Computed values

- cubic ZnS, Al–Ag complex (Al_Zn–Ag_Zn), charge 0, atom: S with 1 Al at 2.23 Å, 2 Zn at 2.34 Å and 1 Ag at 2.51 Å, 2.2 Å from the defect: HSE06 ΔSCF on r2SCAN geometries (remark: such values missed their lab check, which had only other elements) S 2p binding energy shift with respect to the pristine bulk 0.06 eV
- baddeleyite-type HfO2, S–S complex (S_O–S_O), charge 0, on the O site with 3 Hf at 2.04 to 2.14 Å, atom: S with 5 Hf at 2.39 to 3.25 Å, 7 O at 2.72 to 3.02 Å and 1 S at 2.92 Å, part of the defect: PBEsol ΔSCF on r2SCAN geometries (remark: such values missed their lab check, which had only other elements) S 2p core-level binding energy shift relative to substitutional S on the O site in charge state 0 0.08 eV